Simulation summary

Compound, Symmetry, System, Functional, Remark, Result
CTAS (Ca3Al3Si2TaO14), -, "Ge-on-Al substitution, substitution level 1/9", DFT-PBEsol, doubtful: the cell isn't fully relaxed, substitutional energy 5.29 eV
tetragonal plutonium(III) oxyfluoride (PuOF), P4/nmm, -, DFT-HSE06, doubtful: the result may have an error that comes from the set-up or the analysis, max. atomic spin moment m_s 4.359 μB